DFT results

Task: estimate the DFT-PBEsol result for TlCaSbBr₅Cl [P1].
Answer: bulk modulus 15 GPa

Q: What does PBEsol+D3(BJ) give for Hg₃STe₂ [Imm2]?
A: The lowest optical phonon at the zone centre (negative if imaginary) is 15.82 cm⁻¹.

Task: estimate the PET-OMAD-S (machine-learned potential) result for PdSr₃Ba₂ [Immm] (-2.4% biaxial strain parallel to (001)).
Answer: lowest optical phonon at the zone centre (negative if imaginary) 26.44 cm⁻¹

Q: What does DFT (LDA) give for Zr₂VS₆ [P3̄1m]?
A: The density of states within about 0.4 eV of the Fermi level is 0.480 states/eV per atom, the spin polarisation near the Fermi level is 67.57 % and the largest spin moment on one atom is 0.942 μB.

Q: What does DFT (LDA) give for GaRu₂Y₂ [Immm]?
A: The density of states within about 0.2 eV of the Fermi level is 0.808 states/eV per atom.

Task: estimate the PET-OMat-S (machine-learned potential) result for Al₃B₂As₅ [R3m] (-1.2% biaxial strain parallel to (101̄0)).
Answer: volume 19.3 Å³/atom

Q: What does SevenNet-0+D3(BJ) (machine-learned potential) give for HgIn4P4S [R3m]?
A: The energy of formation is -0.19 eV/atom.

Task: estimate the DFT-r2SCAN result for Cu₄ScLuO₈ [I4̄].
Answer: density 7.024 g/cm³, mean distance to the nearest neighbour 1.921 Å, lattice constant a 5.497 Å, lattice constant c 9.421 Å, mean distance from Sc to its 8 nearest neighbours 2.257 Å and mean distance from Lu to its 8 nearest neighbours 2.324 Å